First-principles data

| formula | symmetry | system | functional | remark | on-site force constant along the stiffest axis (all other atoms fixed) [eV/Å²] | self-force constant along the middle principal axis with the rest of the lattice frozen [eV/Å²] | self-force constant along the softest principal axis with the rest of the lattice frozen [eV/Å²] |
|---|---|---|---|---|---|---|---|
| hafnium oxide (HfO$_{2}$) | Pca2$_{1}$ | complex formed by N incorporated on the O sublattice and Ti incorporated on the Hf sublattice, charge +1, at a 3-fold site of O, C1 symmetry, atom: the defect's N, with 1 O, 1 Ti and 2 Hf as neighbours | r2SCAN | - | 23.6 | 15.2 | 9.48 |
| zinc oxide (ZnO) | - | complex formed by Al incorporated on the Zn sublattice and Cu incorporated on the Zn sublattice, charge +1, Cs symmetry, atom: the defect's Al, with 4 O as neighbours | r2SCAN | - | 25.7 | 24.8 | 24.5 |
| Ge | - | S at a substitutional site, at the measured lattice, charge +1, Td symmetry, atom: the defect's S, with 4 Ge as neighbours | r2SCAN | the cell may be too small | 4.27 | 4.24 | 4.22 |
| zinc-blende GaAs | F-43m | Si on As's site next to Sn on Ga's site, charge 0, C3v symmetry, atom: the defect's Si, with 3 Ga and 1 Sn as neighbours | r2SCAN | - | 13.3 | 13.3 | 11.9 |